First-principles data

Formula	Space group	Case	Functional	Remark	Result
rhombohedral Al3B2As5	R3m	neutral boron vacancy (site 1 of 2), 70-atom cell	AM05	-	theoretical HOMO-LUMO gap 0.000 eV
hexagonal Ti3Pt3Ge2Si	P-62m	-	DFT-r2SCAN	-	mass density 10.86 g/cc; average nearest-neighbor distance 2.545 Å; a-axis length 6.519 Å; c-axis length 3.749 Å; average distance between Pt and its 4 nearest neighbours 2.487 Å
(11-20) rhombohedral YRhAl4Ge2 surface	R-3m	6.1 Å film	DFT-HSE06	-	average DOS within approximately ±0.2 eV of the Fermi level 0.298 states/eV per atom
orthorhombic AgCNS	-	tin-on-sulfur substitution, 1 in 8	DFT-HSE06	doubtful: it includes the strain energy of another functional's geometry	ΔE_sub 2.63 eV
6R-tantalum diselenide	R3m	platinum-on-tantalum substitution (site 1 of 2), 1 in 8	rVV10	-	average DOS within approximately ±0.4 eV of the Fermi level 0.559 states/eV per atom
InSiTe3	P-31m	Tl substituting for Si, 25% Tl	r2SCAN+D3(BJ)-ATM	doubtful: the moment doesn't fit the electron count, so bands are partly filled on this k-mesh	cell spin magnetic moment 0.556 μ_B; largest on-site spin moment 0.064 μ_B
(110) tetragonal Sr4ZnIn3 surface	P4/mmm	11.1 Å film	DFT-HSE06	-	work function φ 2.78 eV
(10-10) hexagonal Hf2CrB6 surface	P6/mmm	13.8 Å film	DFT-PBEsol	-	average nearest-neighbor distance 1.952 Å; film thickness t from the outermost nuclear positions 12.38 Å; separation of the closest pair of atoms 1.639 Å